Calculated properties

compound & space group & method & bulk elastic modulus [GPa] \\
\hline
triclinic C10H14MnN8O2 & P-1 & r2SCAN+rVV10 & 15 \\